Simulation summary

formula; system; functional; remark; result
the reaction BH3* → BH2* + H* on Ir(111) precovered with 2.5 Me-amd per nm²; 1.61 nm² cell, Me-amd: N,N'-dimethylacetamidinate; optB88-vdW//rev-vdW-DF2; "the same calculation in rev-vdW-DF2 missed its lab check on clean surfaces' barriers; no saddle was found on the path; further bonds break past the saddle; the top lies below the separated reactants or products"; "energy barrier of the proposed pathway from the adsorbed reactant 0.00 eV; maximum energy along the proposed path relative to the separately adsorbed products -0.06 eV"
scission of surface-bound Mo(CO)₂(NO) into surface-bound Mo(CO)₂ and NO on Mo(110); -; r2SCAN+rVV10//rev-vdW-DF2; "the same calculation in rev-vdW-DF2 missed its lab check; the barrier may be far too high, as the path may not begin at the reactant's lowest pose; no saddle, as the path falls straight to the products"; energy barrier of the proposed pathway from the adsorbed reactant 0.65 eV